First-principles data

Q: What does DFT (PBEsol) give for TiSe (titanium monoselenide) (P6_3/mmc, #194) ((0001) plane strained biaxially by -2.4%)?
A: The frequency of the lowest Γ-point optical mode (negative values denote imaginary frequencies) is 178.5 cm-1.

Q: What does PET-OMat-S (machine-learned potential) give for Zn3SSeTe (P3m1, #156)?
A: The frequency of the lowest Γ-point optical mode (negative values denote imaginary frequencies) is 30.14 cm-1.

Q: What does PBE+D3(BJ) give for AlPS4 (aluminum thiophosphate) (P-42c, #112)?
A: The frequency of the lowest Γ-point optical mode (negative values denote imaginary frequencies) is 69.37 cm-1, the mean clamped-ion dielectric constant is 4.649, the polarization-averaged long-wavelength refractive index is 2.156 and the ne − no is -0.023.

Q: What does MACE-MPA-0 (machine-learned potential) give for ordered Mg0.25Cd0.25Zn0.5O (Pm, #6)?
A: The frequency of the lowest Γ-point optical mode (negative values denote imaginary frequencies) is 66.24 cm-1.

Task: estimate the PET-MAD-S 1.6 (machine-learned potential) result for ordered In0.4Ga0.2Al0.4N (Cm, #8).
Answer: frequency of the lowest Γ-point optical mode (negative values denote imaginary frequencies) 94.42 cm-1

Q: What does DFT (PBEsol) give for CdCuS2 (P3m1, #156)?
A: The frequency of the lowest Γ-point optical mode (negative values denote imaginary frequencies) is 50.06 cm-1.

Q: What does DFT (PBE) give for cubic Cs3Sb (Fm-3m) (+1.6% biaxial strain in the (110) plane)?
A: The frequency of the lowest Γ-point optical mode (negative values denote imaginary frequencies) is 28.12 cm-1.

Task: estimate the MACE-MPA-0 (machine-learned potential) result for In4GeO8 (C2/m, #12).
Answer: frequency of the lowest Γ-point optical mode (negative values denote imaginary frequencies) -49.43 cm-1

Task: estimate the PET-OMAD-S (machine-learned potential) result for ordered SnS1.25Se0.75 (Cm, #8).
Answer: frequency of the lowest Γ-point optical mode (negative values denote imaginary frequencies) 53.55 cm-1

Task: estimate the PET-MAD-S 1.6 (machine-learned potential) result for HfWO4 (P4/mmm, #123).
Answer: frequency of the lowest Γ-point optical mode (negative values denote imaginary frequencies) -77.69 cm-1

Task: estimate the revTPSS result for CuAu-I-type GaSb0.5As0.5 ((100) plane strained biaxially by +2.25%).
Answer: frequency of the lowest Γ-point optical mode (negative values denote imaginary frequencies) 50.26 cm-1

Task: estimate the DFT (r2SCAN) result for ordered Sr0.5Ca0.5TiO3 (I-42m, #121) ((001) plane strained biaxially by -1.2%).
Answer: frequency of the lowest Γ-point optical mode (negative values denote imaginary frequencies) -51.45 cm-1, mean clamped-ion dielectric constant 5.643, polarization-averaged long-wavelength refractive index 2.376 and ne − no -0.007

Q: What does DFT (PBEsol) give for LiPtIn2 (Fm-3m, #225)?
A: The frequency of the lowest Γ-point optical mode (negative values denote imaginary frequencies) is 113.8 cm-1.

Q: What does SevenNet-l3i5 (machine-learned potential) give for LiBTe2 (P3m1, #156)?
A: The frequency of the lowest Γ-point optical mode (negative values denote imaginary frequencies) is 52.41 cm-1.

Task: estimate the MACE-MPA-0 (machine-learned potential) result for Li2S (lithium sulphide) (Fm-3m, #225) (in the unit cell of Li2Se).
Answer: frequency of the lowest Γ-point optical mode (negative values denote imaginary frequencies) 207.3 cm-1

Task: estimate the DFT (PBEsol) result for an atomically thin sheet of ScSbSeTe2 (in-plane εxx = εyy = +1.2%).
Answer: frequency of the lowest Γ-point optical mode (negative values denote imaginary frequencies) 47.34 cm-1